First-principles data

Si–N bond-breaking reaction between H3PO4 and Si(NH2)2F-NHSiH3 (silicon nitride in the cluster approximation) under aqueous conditions, 6 further explicit waters, etchant at 1 mol/L, associative path by ωB97M-V/SMD//B3LYP-D4 (remark: this method missed its lab check) => electronic energy ΔE of the prereaction complex referenced to the free reactants -65.2 kJ/mol, TS1 electronic energy relative to the free reactants (Si-O bond forms) -52.6 kJ/mol, electronic energy of intermediate 1 (adduct) referenced to the infinitely separated reactants -127.2 kJ/mol, electronic energy of the hydrogen-transfer transition state (TS2) referenced to the infinitely separated reactants -115.7 kJ/mol, electronic energy of the adduct intermediate IM2 with respect to the separated reactants -155.4 kJ/mol, relative electronic energy of TS3 (Si–O bond forming, separated reactants = 0) -115.7 kJ/mol
the aqueous cleavage of the Sc-O bond of Sc(OH)F(H2O)-OSc(OH)2(H2O) (a cluster model of Sc2O3) by water, 3 further explicit waters, in pure water, hydrolysis by ωB97M-V/SMD//B3LYP-D4 (remark: this method missed its lab check; includes the metal's uptake of water; the metal may hold too few waters; forms with a further bridge, which can be much lower, were left out) => electronic energy ΔE of the prereaction complex referenced to the free reactants -128.8 kJ/mol, electronic energy of the Sc–O bond-breaking TS with respect to the isolated reactants -77.2 kJ/mol, ΔE_elec of the product complex vs. separated reactants -108.2 kJ/mol
reaction in which solvent water hydrolyzes the Hf–N bond of a Hf(OH)3-NH2 cluster mimicking an oxidized hafnium nitride surface, 3 further explicit waters, in pure water, hydrolysis by ωB97M-V/SMD//B3LYP-D4 (remark: this method missed its lab check; includes the metal's uptake of water; the metal may hold too few waters) => electronic energy ΔE of the prereaction complex referenced to the free reactants -170.9 kJ/mol, electronic energy of the Hf–N bond-breaking TS with respect to the isolated reactants -118.9 kJ/mol, ΔE_elec of the product complex vs. separated reactants -163.1 kJ/mol
Si–Si bond rupture in aqueous medium with HF2⁻ as the etching species (silicon represented by the cluster SiF3–SiH3), 3 further explicit waters, etchant at 1 mol/L, associative path by ωB97M-V/SMD//B3LYP-D4 (remark: this method missed its lab check) => electronic energy ΔE of the prereaction complex referenced to the free reactants -37.2 kJ/mol, TS1 electronic energy relative to the free reactants (Si-F bond forms) -39.9 kJ/mol, electronic energy of intermediate 1 (adduct) referenced to the infinitely separated reactants -79.6 kJ/mol, electronic energy of the second transition state relative to the separated reactants (Si-F forms and H transfer) -63.6 kJ/mol, electronic energy of the adduct intermediate IM2 with respect to the separated reactants -84.3 kJ/mol, electronic energy of the third transition state relative to the separated reactants (Si-Si breaks and H transfer) -22.8 kJ/mol